DFT results

Formula; Space group; Theory; Result; lab value
cubic rubidium hexabromotitanate(IV) (Rb2TiBr6); Fm-3m, no. 225; DFT-r2SCAN; net moment 0.00 μB per atom; -
tetragonal Ag2LuSi2; I4/mmm, no. 139; DFT-r2SCAN; net moment 0.00 μB per atom; -
rhombohedral bismuth telluride; R-3m, no. 166; r2SCAN+rVV10; energy of formation -0.27 eV per atom; formation enthalpy -77.4 kJ/mol (298 K)
D019 YAl3; P63/mmc; DFT-r2SCAN; net moment 0.00 μB per atom; -